Calculated properties

ordered Al0.5Ga0.5Te (P4/nmm, no. 129) by PBEsol (remark: doubtful: the k-mesh, or the interpolation on it, may be too coarse) -> electronic density of states near the Fermi level (within about 0.2 eV) 0.419 states/eV per atom